DFT results

[ωB97M-V/SMD//B3LYP-D4] breaking of the Ge-O bond in a cluster model of GeO2, Ge(OH)3-OGe(OH)3, on reaction with H3PO4 in the aqueous phase, explicit solvation by 6 further H2O, 1 mol dm⁻³ etchant, associative mechanism as an alternative to the lowest route found (remark: this method missed its lab check; rough, as a constrained structure stands in for a saddle): ΔG‡(25 °C, largest rise from reactants or any earlier minimum) = 49.6 kJ mol⁻¹